We ran HSE06 on r2SCAN+rVV10 geometries on a free-standing (110) slab of tetragonal (P42/nmc) ZrO$_2$ with 6 cation layers (hkl in the 3.6 × 3.6 × 5.2 Å cell setting, 1 HF/26 Å² adsorbed on each face) (remark: not checked against measurements; the bare film is only metastable; it may have no barrier to the lower form; sensitive to the arrangement of H; only metastable) and found that its ionization energy shift with respect to the bare film (referenced to the bulk band edge, average of both faces) is -0.03 eV.
When a free-standing (100) slab of tetragonal (P42/nmc) Hf$_{0.5}$Zr$_{0.5}$O$_2$ with 8 cation layers (indices based on a 3.6 × 3.6 × 5.2 Å unit cell, layered Hf/Zr ordering, 3 adsorbed NH$_3$ per face, 37 Å² surface cell) is calculated with one-shot HSE06 on r2SCAN+rVV10 orbitals and geometries (remark: not checked against measurements; the bare film is only metastable; some molecules are loosely bound and turn easily; sensitive to the arrangement of H), the ionization energy shift with respect to the bare film (referenced to the bulk band edge, average of both faces) is -1.72 eV.